At the LAK ΔSCF on r²SCAN geometries level, an In atom (with a share of the trapped electrons; neighbours O at 2.09, 2.14, 2.16 and 2.54 Å; nearest metal Zn at 2.52 Å; 1.72 Å from the defect) at an O vacancy (charge 0; the missing O was bonded to 3 In and 1 Zn; nearest metals In at 1.7 Å, Zn at 1.9 Å, In at 2.5 Å, In at 2.6 Å and In at 3.2 Å) in amorphous In-Ga-Zn oxide (In:Ga:Zn = 2:1:3) (remark: not checked against measurements; a learned potential made the glass; includes a lasting rearrangement of the glass) shows an indium 3d core-level binding energy minus its mean value in the film without defects of -0.64 eV.